crystal  space group  system  functional  result
Sn4S3Se  Cmmm  +0.75% biaxial strain in the (001) plane  DFT-PBEsol  longest center-to-vertex distance in the S coordination polyhedron 2.920 Å; strain perpendicular to the (001) plane -0.573 %
Cd$_3$STe$_2$  Cm  (001) in-plane biaxial strain of -2.4%  DFT-r2SCAN  longest center-to-vertex distance in the S coordination polyhedron 2.600 Å; strain perpendicular to the (001) plane 2.338 %
PtSnS$_2$Se$_2$  Pm  under uniaxial strain of -2.4% in the [010] direction  PBE+D3(BJ)  longest center-to-vertex distance in the S coordination polyhedron 2.601 Å; average transverse strain 1.024 %
demicheleite-(Cl) (bismuth sulfochloride)  -  under uniaxial strain of +4.5% in the [001] direction  PBE+D3(BJ)  longest center-to-vertex distance in the S coordination polyhedron 2.713 Å; average transverse strain -1.476 %
Zn$_3$HgS$_3$Te  Cm  under uniaxial strain of -0.75% in the [001] direction  DFT-PBEsol  longest center-to-vertex distance in the S coordination polyhedron 2.544 Å; average transverse strain 0.225 %
bismuth disulfide (BiS$_2$)  C2/m  (001) in-plane biaxial strain of -1%  PBE+D3(BJ)  longest center-to-vertex distance in the S coordination polyhedron 2.812 Å; strain perpendicular to the (001) plane 0.758 %
ZnBeSTe  Cm  (001) in-plane biaxial strain of -0.8%  DFT-r2SCAN  longest center-to-vertex distance in the S coordination polyhedron 2.366 Å; strain perpendicular to the (001) plane 0.626 %
Cd7S3Se2Te2  Imm2  -1% biaxial strain in the (010) plane  DFT-PBE  longest center-to-vertex distance in the S coordination polyhedron 2.600 Å; strain perpendicular to the (010) plane 0.930 %
Pb4S3Se  Pmmm  -  DFT-r2SCAN  longest center-to-vertex distance in the S coordination polyhedron 3.022 Å
LiCuS$_2$ (lithium copper sulfide)  Pnnm  -  DFT-PBEsol  longest center-to-vertex distance in the S coordination polyhedron 2.223 Å
TaMo₂ReS₈  Pmm2, No. 25  biaxially strained by -1% in the (010) plane  r2SCAN+D3(BJ)  longest center-to-vertex distance in the S coordination polyhedron 2.438 Å; strain perpendicular to the (010) plane 0.406 %
Ta$_3$WS$_8$ (tantalum tungsten sulfide)  Imm2  (010) in-plane biaxial strain of -1.2%  PBE+D3(BJ)  longest center-to-vertex distance in the S coordination polyhedron 2.456 Å; strain perpendicular to the (010) plane 0.330 %
Mo$_2$S$_3$Se  Imm2  (001) in-plane biaxial strain of +1.5%  PBE+D3(BJ)  longest center-to-vertex distance in the S coordination polyhedron 2.416 Å; strain perpendicular to the (001) plane -0.424 %
Mo$_4$SSe$_7$  Cm  under uniaxial strain of -0.8% in the [010] direction  PBE+D3(BJ)  longest center-to-vertex distance in the S coordination polyhedron 2.405 Å; average transverse strain 0.147 %
MoReS2Te2  Imm2  -  DFT-PBE  longest center-to-vertex distance in the S coordination polyhedron 2.360 Å
Cd$_4$HgS$_5$ (cadmium mercury sulfide)  Imm2  (001) in-plane biaxial strain of +2%  DFT-PBEsol  longest center-to-vertex distance in the S coordination polyhedron 2.552 Å; strain perpendicular to the (001) plane -3.047 %